transition-state theory on ωB97M-V//r²SCAN+rVV10 with a CCSD(T) cluster correction gives the reaction Si-H* + SiHCl3 → Si-SiHCl2* + HCl (ligand exchange on a hydrogen-ended surface) on 2×1-reconstructed Si(100) with each dimer atom terminated by one H (1.18 nm² cell) (remark: not checked against measurements) a common logarithm of the rate constant in s⁻¹ for the adsorbed reactant to cross the barrier at 300 °C of -5.8 and a common logarithm of the rate constant in s⁻¹ for the adsorbed reactant to cross the barrier at 400 °C of -3.0.